Calculated properties

Q: What does r²SCAN+rVV10 give for In2AuSe4 [#82]?
A: The CIE 1976 lightness is 56, the a* is -7, the CIELAB b* is -6 and the C* (CIELAB color) is 9.

Q: What does r²SCAN+U give for AgCu2MgO10Se2 [#1]?
A: The O 2p orbital occupancy per atom is 5.0 and the occupied O 2p band centre relative to the VBM is -3.45 eV.

Q: What does r²SCAN+U shifted to the HSE06 gap give for UO2 [Fm-3m]?
A: The 589 nm absorption coefficient due to k-conserving transitions is 0.00 per μm and the ideal solar cell efficiency η (thickness L = 0.5 μm, direct absorption) is 12.7 %.

Q: What does r2SCAN give for Zn3B2O6 [#2]?
A: The minimum B–O interatomic distance is 1.37 Å and the minimum Zn–O interatomic distance is 1.91 Å.

Q: What does r2SCAN give for Ca2Au3Bi [P6/mmm]?
A: The imaginary part of the interband dielectric function at 0.5 eV is 25, the imaginary part of the interband dielectric function at 0.75 eV is 24, the imaginary part of the interband dielectric function at 1 eV is 19, the imaginary part of the interband dielectric function at 1.25 eV is 16, the imaginary part of the interband dielectric function at 1.5 eV is 15 and the imaginary part of the interband dielectric function at 2 eV is 11.

Q: What does r2SCAN give for Mn2La3Ge7 [#65]?
A: The formation enthalpy is -0.56 eV atom⁻¹.

Q: What does r2SCAN give for In6AsO12 [R-3]?
A: The As 4p orbital occupancy per atom is 1.2, the As 4p-band center vs. E_F (occupied states) is -4.97 eV, the O 2p orbital occupancy per atom is 4.9 and the O 2p-band center vs. E_F (occupied states) is -2.13 eV.

Task: estimate the r²SCAN+rVV10 result for InBa3P3 [#64].
Answer: occupied P 3p band centre relative to the VBM -1.17 eV

Q: What does r²SCAN+rVV10 give for Bi3InPt4Ba2 [#115]?
A: The total DOS at the Fermi energy calculated with SOC is 0.58 per eV per atom.

Q: What does HSE06 give for TiAuS2 [#194]?
A: The calculated direct band gap is 0.39 eV.

Q: What does r²SCAN+rVV10 give for CuCeLi2Cl8 [#2]?
A: The electron DOS mass m_de is 40 m_e, the N_C (300 K) is 6.4e+21 cm⁻³, the splitting between the lowest CB and the next like-spin CB is 0.00 eV, the effective hole mass is 17 m_e, the density-of-states mass m_d* for holes is 12 m_e and the N_V (300 K) is 1e+21 cm⁻³.

Task: estimate the r²SCAN shifted to the HSE06 gap result for Ge2OF5 [C2/m].
Answer: long-wavelength refractive index 1.65, high-frequency relative permittivity 2.72, RI at 589 nm 1.67, birefringence Δn at long wavelengths 0.036, double refraction for 589 nm light 0.038 and Abbe's number 47